Formula	Space group	Theory	Average volume per atom [A^3/atom]
Pd4Hg4CdTe	P-4m2	r²SCAN+rVV10	20
tantalum niobium selenide (TaNb2Se5)	No. 14	r²SCAN+rVV10	21
zinc scandium nitride (Zn3Sc2N4)	No. 194	DFT-r2SCAN	11
zinc hafnium oxide (Zn3HfO5)	No. 7	DFT-r2SCAN	12